DFT results

When NiPd$_3$Ge$_2$Si$_2$ (No. 6) is calculated with PBEsol, the average of the 10 shortest interatomic distances from the Pd site is 2.669 Å.
When wurtzite-derived ZnSiN$_2$ ((010) plane strained biaxially by +2.4%, remaining dimensions unchanged) is calculated with PBEsol, the strain energy is 17.43 meV/atom and the direction-averaged in-plane stress σ$_{ip}$ (positive for tension) is 10.96 GPa.
When cubic SrSnO3 (Pm-3m) (+2% uniaxial strain along [111], other dimensions held) is calculated with LDA (remark: doubtful), the hole effective mass (harmonic mean over directions) is 1.041 m_e.
We ran PBE+D3(BJ) on α-SnO (+0.8% equibiaxial strain in (001)) (remark: doubtful: the gap is so narrow that the bands may be crossed or inverted) and found that its calculated E$_{gap}$ is 0.10 eV. In experiments on unstrained SnO (P4/nmm), the band gap is 0.7 eV.
We ran r2SCAN on HfCdSi$_2$O$_7$ (No. 5) and found that its hole effective mass (harmonic mean over directions) is 2.401 m_e.
We ran PET-OMAD-S (machine-learned potential) on LuCs$_3$Br$_6$ (No. 225) (remark: without LO-TO splitting) and found that its maximum zone-center phonon frequency (no LO-TO splitting) is 161 cm^-1.
When MoRe$_3$S$_4$Se$_4$ (No. 6) is calculated with r²SCAN+rVV10, the DOS near E$_F$ (about ±0.4 eV) is 0.353 states/eV per atom.
We ran HSE03 on Sc4InN5 (I4/m) and found that its calculated E$_{gap}$ is 1.84 eV.